{"compound": "orthorhombic Ca3Mg2In3(1 0 0)", "space_group": "Immm, No. 71", "system": "11.7 Å film", "method": "HSE", "remark": "doubtful: it includes the strain energy of another functional's geometry", "surface energy [J/m2]": 0.91}
{"compound": "rhombohedral Au4Zn(10-11)", "space_group": "R-3m, No. 166", "system": "10.0 Å film", "method": "HSE", "remark": "doubtful: it includes the strain energy of another functional's geometry", "surface energy [J/m2]": 0.91}
{"compound": "rhombohedral ordered In0.6Al0.4Sb(11-20)", "space_group": "R3m, No. 160", "system": "6.8 Å film", "method": "GGA-PBEsol", "surface energy [J/m2]": 0.51}
{"compound": "AgNO3", "space_group": "P21212", "system": "(001) surface, 10.2 Å film", "method": "LDA", "remark": "doubtful: it includes the strain energy of another functional's geometry", "surface energy [J/m2]": 0.34}
{"compound": "Ga2AlAsTe3", "space_group": "Cm", "system": "(010) surface, 10.2 Å film", "method": "r²SCAN", "surface energy [J/m2]": 0.40}
{"compound": "monoclinic MgNi6In5(1 0 0)", "space_group": "C2/m, No. 12", "system": "19.6 Å film", "method": "GGA-PBEsol", "surface energy [J/m2]": 1.16}
{"compound": "orthorhombic Ag2GeS2Se(1 0 0)", "space_group": "Cmc21, No. 36", "system": "11.8 Å film", "method": "HSE", "surface energy [J/m2]": 0.14}
{"compound": "hexagonal Hf5In(10-10)", "space_group": "P-62m, No. 189", "system": "14.1 Å film", "method": "GGA-PBEsol", "surface energy [J/m2]": 2.25}
{"compound": "rhombohedral CsICl6(11-20)", "space_group": "R-3m, No. 166", "system": "5.0 Å film", "method": "GGA-PBEsol", "surface energy [J/m2]": 0.03}
{"compound": "Ga2Al5N7", "space_group": "C2/m", "system": "(001) surface, 12.8 Å film", "method": "SCAN+rVV10", "remark": "doubtful: it includes the strain energy of another functional's geometry", "surface energy [J/m2]": 1.93}
{"compound": "ZrAuGa", "space_group": "P-6m2", "system": "(11-20) surface, 8.7 Å film", "method": "optB88-vdW", "remark": "doubtful: it includes the strain energy of another functional's geometry", "surface energy [J/m2]": 1.80}
{"compound": "Ba2GeBi2", "space_group": "C2/m", "system": "(010) surface, 9.2 Å film", "method": "HSE", "remark": "doubtful: it includes the strain energy of another functional's geometry", "surface energy [J/m2]": 0.47}